Calculated properties

[r²SCAN] orthorhombic Ru2PtCuAl2 [Cmmm], (100) slab, 8.3 Å film: D(E) averaged from about 0.2 eV below to about 0.2 eV above EF = 0.906 states/eV per atom
[GGA-PBEsol] hexagonal Sc2RhGa3 [P6_3/mmc], (10-10) slab, 13.6 Å film: D(E) averaged from about 0.2 eV below to about 0.2 eV above EF = 0.562 states/eV per atom
[HSE] tetragonal BaAuAl2Ge [I4mm]: D(E) averaged from about 0.2 eV below to about 0.2 eV above EF = 0.239 states/eV per atom
[SCAN+rVV10] ScGeTe, (100) film, about 10 Å thick (on the ordered crystal's own axes), with Se for the outermost Te (remark: doubtful): D(E) averaged from about 0.2 eV below to about 0.2 eV above EF = 0.321 states/eV per atom
[r²SCAN] hexagonal Ag3Zn3Al [P6_3/m], (0001) slab, 4.4 Å film (remark: doubtful): D(E) averaged from about 0.2 eV below to about 0.2 eV above EF = 0.516 states/eV per atom
[vdW-DF3-opt1] tetragonal NiCu2Al3 [P4/mmm], (101) slab, 11.2 Å film: D(E) averaged from about 0.2 eV below to about 0.2 eV above EF = 0.340 states/eV per atom
[DFT-LDA] MgPb2Sn2S5 [R3m]: D(E) averaged from about 0.2 eV below to about 0.2 eV above EF = 0.016 states/eV per atom